compound & symmetry & functional & remark & result \\
\hline
tetragonal zirconium gold germanide Zr$_4$AuGe & I422, No. 97 & OFR2 & - & D(E) averaged from about 0.2 eV below to about 0.2 eV above E$_F$ 1.151 states/eV per atom \\
Pb2Zn2Se3Te & Cm & HSEsol & doubtful & CBM effective mass 0.24 mₑ \\